Calculated properties

r²SCAN+rVV10 run on unsupported (101) thin film of polar orthorhombic HfO₂ (space group Pmn21) with a thickness of 5 metal-atom layers, indexed to lattice parameters 3.4, 5.1 and 3.8 Å, clean slab, sides designated by its bulk-truncated polarization (remark: not checked against measurements; the film left that phase as it relaxed, and what it became depends on the search; the k-mesh can miss a band edge) finished: IE (positive polar face) = 7.47 eV, ionisation energy I of the surface with negative bound charge = 7.51 eV, electron affinity (EA) on the face with positive polarisation charge = 3.26 eV, depth of the conduction band minimum below the vacuum level of the negative polar face = 3.30 eV, calculated band gap E_g (counting any surface states) = 4.21 eV
one-shot HSE06 on r²SCAN+rVV10 orbitals and geometries run on vacuum-separated ZrO₂ (111) slab containing 5 cation planes and constructed from the nonpolar orthorhombic structure (space group Pbcn), 4 adsorbed H₂O per face per 48 Å² surface unit cell, indices based on a 5.0 × 5.6 × 5.2 Å unit cell (remark: not checked against measurements; the Pbcn crystal isn't quite a minimum; some molecules are loosely bound and turn easily; sensitive to the arrangement of H; the k-mesh can miss a band edge) finished: ionization energy averaged over both surfaces = 7.93 eV, mean electron affinity of the two faces = 1.70 eV, calculated band gap E_g (counting any surface states) = 6.23 eV
HSE06 on r²SCAN+rVV10 geometries run on Pca2_1 Hf₀.₅Zr₀.₅O₂ (110) slab in vacuum (8 cation layers), P ∥ c, alternating Hf/Zr planes, 1 HF(ads)/37 Å² on each face (remark: not checked against measurements; sensitive to the arrangement of H; the k-mesh can miss a band edge) finished: ionization energy averaged over both surfaces = 8.23 eV, mean electron affinity of the two faces = 2.59 eV, calculated band gap E_g (counting any surface states) = 5.64 eV